First-principles data

With DFT (PBEsol), we obtain for HfWNi4 (C2/m, no. 12) a formation energy of -0.28 eV atom⁻¹.
Calculations on NaSr2O6Cl (Fm-3m, no. 225) with PBE+D3(BJ) yield a formation energy of -1.58 eV atom⁻¹.
Calculations on TiWCN (P3m1, no. 156) with DFT (PBEsol) (remark: doubtful: it includes the strain energy of another functional's geometry) yield a formation energy of -0.77 eV atom⁻¹.
Calculations on a sheet of As2O3 (Fdd2) (1 layer) with PBE+D2 yield a formation energy of -1.08 eV atom⁻¹.
Calculations on ordered Ba0.5Sr0.5RuO3 (Imm2, no. 44) with revPBE (remark: doubtful: it includes the strain energy of another functional's geometry) yield a formation energy of -1.73 eV atom⁻¹.
With MS2, we obtain for monoclinic NaOH (P21/m, no. 11) (remark: doubtful: it includes the strain energy of another functional's geometry) a formation energy of -1.35 eV atom⁻¹. Experiment gives NaOH (Cmcm) a formation enthalpy of -425.93 kJ/mol (298 K).
Calculations on wurtzstannite Cu2MnGeS4 with DFT (PBE) yield a formation energy of -0.41 eV atom⁻¹.
Calculations on ordered Mg0.25Zn0.5Cd0.25O (Pm, no. 6) with SevenNet-l3i5 (machine-learned potential) yield a formation energy of -1.59 eV atom⁻¹.
With DFT (PBEsol), we obtain for In3Sn (Cmmm, no. 65) a formation energy of 0.00 eV atom⁻¹.
With DFT (PBE), we obtain for Nb8C7N (P-3m1, no. 164) a formation energy of -0.61 eV atom⁻¹.
With WC, we obtain for BiLaO3 (R3c) (remark: doubtful: it includes the strain energy of another functional's geometry) a formation energy of -2.28 eV atom⁻¹.
With DFT (PBEsol), we obtain for tetragonal scheelite BiVO4 a formation energy of -2.05 eV atom⁻¹.
With SevenNet-0 (machine-learned potential), we obtain for Li4H8O4BrCl3 (Pm, no. 6) a formation energy of -1.39 eV atom⁻¹.
Calculations on a two-dimensional crystal of Sb2S3 (C2/m, no. 12) (1 layer) with DFT-LDA (remark: doubtful: it includes the strain energy of another functional's geometry) yield a formation energy of -0.30 eV atom⁻¹.
Calculations on a two-dimensional crystal of Mo3Se2S4 (P1, no. 1) (1 layer) with PBE+D2 (remark: doubtful: it includes the strain energy of another functional's geometry) yield a formation energy of -0.77 eV atom⁻¹.
Calculations on BaSrCeSnO6 (Pmmm) with DFT (PBEsol) yield a formation energy of -2.71 eV atom⁻¹.